DFT results

β-CuCl, -1% uniaxial strain parallel to [112̄0] by GGA-PBE => calculated band gap 0.57 eV [experiment: unstrained CuCl (F-43m): band gap 3.35 eV]
NaAuSe (P4/nmm, no. 129) by GGA-PBEsol => calculated band gap 0.00 eV
Sr₂TiSnO₆ (I4/m, no. 87), (100) plane strained biaxially by -4.5% by PBE0 => calculated band gap 5.79 eV
cotunnite-type SrH2 (Pnma), -3.6% biaxial strain in the (001) plane, other dimensions held by WC => calculated band gap 2.84 eV